BiNa$_2$SbO$_4$ (C2, #5) / HSE06 (remark: doubtful: it includes the strain energy of another functional's geometry) / E$_{mix}$ (ref. NaBiO$_2$ and NaSbO$_2$, both C2/c) -1.364 meV/atom